Computed values

Compound  Case  Functional  Remark  Result
F-terminated Si(100)-(2×1) (one F per dimer atom)  one impact of a neutral 75 eV Ar atom, incident along the surface normal, impact point 0.1 Å from the centre of the widest gap among the topmost atoms, path 1.89 Å from Si at 1.2 Å below the top and 0.15 Å from Si at 2.5 Å below the top, substrate at 0 K, depths relative to the highest host atom, positive downward  r2SCAN molecular dynamics  the slab is thin for this impact; one trajectory, not a mean  depth coordinate of the projectile at time 21.3 fs 0.51 Å; depth coordinate of the projectile at time 25.1 fs 1.15 Å; depth coordinate of the projectile at time 26.9 fs 1.39 Å; depth coordinate of the projectile at time 87.1 fs 2.97 Å; depth coordinate of the projectile at time 211.9 fs 3.58 Å; depth coordinate of the projectile at time 336.9 fs 3.14 Å
Si0.5Ge0.5(100)-p(2×2) (clean, buckled dimers)  one impact of a neutral 50 eV Ar atom, at normal incidence, lateral offsets 0.68 Å from Ge (4.4 Å down from the top) and 1.25 Å from Si (5.8 Å down from the top), surface at 0 K, at F_max on the projectile  r2SCAN molecular dynamics  the slab is thin for this impact; one trajectory, not a mean  instantaneous penetration depth of the projectile from the topmost host atom (negative above it) 3.25 Å